Computed values

formula	symmetry	case	theory	result	measured
SrNi$_{3}$B	Imma	-	r2SCAN+rVV10	net spin moment 0.00 Bohr magnetons per atom	-
chalcopyrite zinc tin antimonide	-	-	HSE06	heat of formation -0.12 eV per atom	-
Ti$_{7}$MoN$_{8}$	Fm-3m	-	r2SCAN+rVV10	rigidity modulus 195 GPa; Young's modulus of elasticity 484 GPa	-
cadmium(II) oxide (CdO)	Pm-3m	(310) slab	r2SCAN	surface energy γ 0.65 J/m²	CdO (Fm-3m): mean surface energy = 0.5 J/m² (rough surface enthalpy from heat of dissolution of powder, heat of solution calorimetry)
Ni$_{3}$Si$_{2}$	Cmcm	Sc$_\text{i}$ defect	r2SCAN	relaxation volume of one Sc interstitial 15.7 Å3; net cell magnetic moment change ΔM for one added Sc atom 0.00 μB	-
perovskite strontium cerium oxide	-	-	HSE06	calculated direct band gap 4.29 eV; density 5.81 g/cm^3; decomposition energy (negative if stable) 15 meV per atom	density = 5.854 g/cm³ (perovskite, from unit-cell volume)
ThPt$_{2}$Zn$_{4}$	P4$_{2}$/mnm	(211) slab	r2SCAN	work function φ 4.08 eV	-
ordered Mg$_{0.5}$Hg$_{0.5}$Se	Pmn2$_{1}$	-	HSE06	calculated direct band gap 1.35 eV	-
BaZn	Pm-3m	-	r2SCAN	volume per atom 34.0 A^3/atom	-
SnSi$_{2}$O$_{6}$	C2/c	-	r2SCAN+rVV10	volume per atom 12.0 A^3/atom	-
Ca$_{6}$Bi$_{3}$O$_{2}$	I4/mmm	-	r2SCAN+rVV10	rigidity modulus 22 GPa; Young's modulus of elasticity 57 GPa	-
half-Heusler HfRuSb	-	-	r2SCAN	volume per atom 20.7 A^3/atom	-
Au$_{8}$Sc$_{7}$VS$_{16}$	C2/m	-	r2SCANh	calculated energy band gap 1.30 eV	-
Ti$_{4}$TaGe$_{3}$	I4/mcm	(112) slab	r2SCAN	work function φ 3.86 eV	-
MnCo$_{2}$Ga$_{8}$	Cmmm	-	r2SCAN	density 6.81 g/cm^3; decomposition energy (negative if stable) 38 meV per atom; cohesive energy (E$_{coh}$) 3.37 eV per atom; total density of states (TDOS) at E$_{F}$ 0.34 per eV per atom	-
Li$_{6}$Si	R-3m	(01-15) slab	r2SCAN	surface energy γ 0.59 J/m²	-